Computed values

## MgPtIn2 in Cmcm
r²SCAN results
ΔEf: -0.54 eV per atom

## Fe3(PO4)2·4H2O in P2_1/c
r²SCAN+U results
ΔEf: -1.66 eV per atom

## Cs4As2S5 in Cm
r²SCAN+rVV10 results
ΔEf: -1.01 eV per atom

## C15H13ClN2O2 in P-1
r²SCAN+rVV10 results
ΔEf: -0.10 eV per atom